Simulation summary

r2SCAN+rVV10 on rescaled rev-vdW-DF2 geometries gives F in place of one Pd atom in the top plane of the Pd(111) surface (F relaxes off the site) (remark: the same calculation in rev-vdW-DF2 missed its lab check on pure metals) a reaction energy for substituting F for Pd, consuming HF(g) and yielding ½ H2(g) and Pd(s) of 1.08 eV and a seg. energy (ref. like site at depth 4.5 Å, negative favors this site) of -1.49 eV.
RPBE on rescaled rev-vdW-DF2 geometries gives Br substituting for one Si atom in the outermost atomic layer of Si-terminated CoSi2(111) (Br does not stay on-site when relaxed) (remark: the same calculation in rev-vdW-DF2 missed its lab check on pure metals; the thin clean slab is slightly more stable with its upper planes slid) a reaction energy for substituting Br for Si, consuming HBr(g) and yielding ½ H2(g) and Si(s) of 0.22 eV and a seg. energy (ref. like site at depth 6.1 Å, negative favors this site) of -3.49 eV.